Calculated properties

Crystal, Case, Theory, Remark, Result
an adlayer of NH3 on Si-terminated CoSi2(111), 1.12 nm² cell, harmonic free energies on RPBE//rev-vdW-DF2, "not checked against measurements; rough, and ignores reactions", equilibrium areal density of the adsorbate at 200 °C and a NH3 pressure of 10 Pa 0.0 per nm²; equilibrium areal density of the adsorbate at 300 °C and a NH3 pressure of 10 Pa 0.0 per nm²; equilibrium areal density of the adsorbate at 400 °C and a NH3 pressure of 10 Pa 0.0 per nm²
nitrogen adatom layer on the silicon-terminated Mo5Si3(110) surface, in-plane cell area 1.01 nm², harmonic free energies on rev-vdW-DF2, "not checked against measurements; rough, and ignores reactions", equilibrium areal density of the adsorbate at 300 °C and a N2 pressure of 10 Pa 1.0 per nm²; equilibrium areal density of the adsorbate at 400 °C and a N2 pressure of 10 Pa 1.0 per nm²